freestanding ZrO2 membrane with (001) faces and 6 cation layers, derived from the monoclinic P21/c polymorph, unpassivated slab, 2×1 in-plane supercell, 1 Sr in place of Zr and 1 missing O per 54 Å², dopants in the second cation plane
functional: r2SCAN on r2SCAN+rVV10 geometries
remark: the same calculation in r2SCAN+rVV10 missed its lab check; the doped film is only metastable with the dopants in the middle
dopant segregation energy referenced to the mid-film site, negative when segregation is favored: -0.760 eV per Sr